Simulation summary

Q: What does HSE06+D3(BJ) give for zirconium-site niobium (Nb$_{Zr}$) (site 3 of 3) in Zr$_3$SSe$_3$Te$_2$ [P3m1, #156] (1 of 12 replaced)?
A: The DOS within ~0.4 eV of E$_F$ is 0.238 states/eV per atom.

Q: What does HSE06 give for the Bi1 Cl6 Li2 Rb1 (112̄0) surface [R3̄, no. 148] (9.9 Å thick film)?
A: The calculated E$_g$ is 4.50 eV.

Q: What does HSE06 give for a (100) slab of Pt$_3$Ni (thickness ~8 Å, Co replacing the outermost Ni atoms)?
A: The magnetization M is 0.66 Bohr magnetons per atom.

Task: estimate the PBEsol result for CsGeTaS$_5$ (100) [P$\bar{1}$, #2] (thickness t = 13.2 Å).
Answer: IP 5.24 eV

Q: What does HSEsol give for TaMo$_2$N$_3$ [P$\bar{3}$1m, #162]?
A: The DOS within ~0.4 eV of E$_F$ is 0.356 states/eV per atom.

Q: What does HSE06 give for a neutral selenium vacancy defect (Vac$_{Se}$) in Pb$_7$S$_5$Se$_2$ [P$\bar{1}$, #2] (28 atoms per supercell, pure elements as reference) (remark: doubtful: it includes the strain energy of another functional's geometry)?
A: The defect formation enthalpy ΔH$_f$ is 2.41 eV.

Q: What does r²SCAN+rVV10 give for Nb5Si2P [Fmmm]?
A: The DOS within ~0.4 eV of E$_F$ is 0.484 states/eV per atom.

Task: estimate the BLYP result for Zr$_2$RuRh [Amm2, #38].
Answer: heat of formation -0.78 eV per atom

Task: estimate the r²SCAN+rVV10 result for CoPdNi (100) [C2/m, #12] (thickness t = 15.9 Å).
Answer: surface energy γ 2.26 J/m^2

Task: estimate the r2SCAN result for Mg$_2$Pd$_5$Al (100) [Pbam, #55] (thickness t = 5.4 Å).
Answer: mean NN distance 2.547 Å, slab thickness d between the centres of the outermost atoms 4.453 Å and closest atom–atom distance 2.481 Å

Q: What does optB88-vdW give for Ag substituting for Hg in HgGeF6 [R-3] (1 in 4)?
A: The total magnetic moment per cell is 0.999 μ_B and the highest spin magnetic moment among all atomic sites is 0.602 μ_B.

Q: What does HSE06 give for FePt$_4$ (100) [I4/m, #87] (thickness t = 9.2 Å) (remark: doubtful: it includes the strain energy of another functional's geometry)?
A: The surface energy γ is 2.18 J/m^2.

Task: estimate the PET-MAD-S 1.6 (machine-learned potential) result for ordered Ga$_{0.2}$Al$_{0.8}$P$_{0.2}$As$_{0.8}$ [Imm2, #44].
Answer: wavenumber of the lowest-lying optical phonon at the Brillouin zone centre (negative if imaginary) 75.93 cm⁻¹

Task: estimate the PBEsol result for sodium hexachloropalladate(IV) [R$\bar{3}$, #148].
Answer: electron effective mass m* 1.87 m_0

Q: What does HSE06 give for the (100) surface of Ir2PdSi2 [P4/mbm] (10.5 Å film)?
A: The vacuum work function is 5.04 eV.

Q: What does MACE-MPA-0 (machine-learned potential) give for Ag$_2$GeS$_3$ [P2$_1$/c, #14]?
A: The G$_{VRH}$ is 10.75 GPa, the Young's modulus (Voigt–Reuss–Hill average) is 28.03 GPa, the Voigt-Reuss-Hill Poisson ratio ν$_{VRH}$ is 0.304, the longitudinal sound velocity v$_l$ (polycrystalline) is 2.929 km/s, the polycrystalline shear wave velocity is 1.554 km/s and the elastic-constant Debye temperature T$_D$ is 179.4 K.

Task: estimate the HSE06 result for a (001) slab of strontium nitride fluoride (thickness ~13 Å, H replacing the outermost F atoms).
Answer: IP 3.01 eV

Q: What does r²SCAN+SOC give for dizirconium silicide (001) [I4/mmm, #139] (thickness t = 7.6 Å)?
A: The surface energy γ is 1.85 J/m^2.

Task: estimate the HSE06 result for TaIrSi (110) [Pnma, #62] (thickness t = 9.7 Å).
Answer: vacuum work function 4.54 eV

Q: What does optB86b-vdW give for Mg$_2$TaN$_3$ (100) [Cmc2$_1$, #36] (thickness t = 15.2 Å)?
A: The IP is 4.91 eV.

Task: estimate the PBEsol result for the (001) surface of ZrGe [Pnma] (10.7 Å film).
Answer: vacuum work function 3.84 eV

Task: estimate the HSE06 result for Sn substituting for In in Sc2InN3 [Cmcm] (25% Sn).
Answer: calculated largest energy gap near the Fermi level 1.701 eV and calculated electronic gap between occupied and empty levels 0.000 eV

Q: What does MS0 give for hafnium-site cerium (Ce$_{Hf}$) in monoclinic hafnium oxide (1 of 8 replaced) (remark: doubtful: it includes the strain energy of another functional's geometry)?
A: The substitution energy E$_{sub}$ is 1.08 eV.

Q: What does PET-OMAD-S (machine-learned potential) give for tellurium-site sulfur (S$_{Te}$) in stannite Cu$_2$ZnSiTe$_4$ [I$\bar{4}$2m, #121] (1 of 16 replaced)?
A: The substitution energy E$_{sub}$ is -0.62 eV.

Task: estimate the r2SCAN result for Ga$_2$Al$_2$NP$_3$ (010) [Cm, #8] (thickness t = 5.5 Å).
Answer: CBM depth below vacuum 4.61 eV

Task: estimate the HSE06 result for BaSnS$_3$ (001) [Pnma, #62] (thickness t = 7.3 Å).
Answer: calculated E$_g$ 2.04 eV

Q: What does r²SCAN+rVV10 give for Na substituting for In in Bi2Te3-type In2Te3 [R-3m] (1 in 14) (remark: doubtful: the cells may differ in a second way, such as a distortion that only some of them made, so their differences needn't come from the stated change)?
A: The unit-cell parameter c is 29.09 Å and the relative change in volume per atom is 1.083 %.

Task: estimate the LAK result for mercury-site indium (In$_{Hg}$) (site 2 of 2) in MgHgCdTe$_3$ [P3m1, #156] (1 of 6 replaced).
Answer: calculated electronic gap between occupied and empty levels 0.000 eV

Q: What does PBEsol give for HoAu$_2$ (100) [I4/mmm, #139] (thickness t = 3.7 Å)?
A: The vacuum work function is 4.10 eV.

Task: estimate the r2SCAN result for magnesium-site lithium (Li$_{Mg}$) (12-fold site) in Mg$_8$YAg$_4$ [C2/m, #12] (1 of 16 replaced).
Answer: lattice parameter a 11.19 Å, unit-cell edge length b 9.721 Å, unit-cell parameter c 5.625 Å, avg. dopant–NN distance (12 neighbors) 3.032 Å and relative change in volume per atom -0.775 %

Q: What does r2SCAN give for BaAu$_2$InBi [I$\bar{4}$m2, #119]?
A: The cell volume per atom is 27.7 Å³ per atom.

Task: estimate the r2SCAN result for La2AsP [P4/mmm].
Answer: cell volume per atom 28.8 Å³ per atom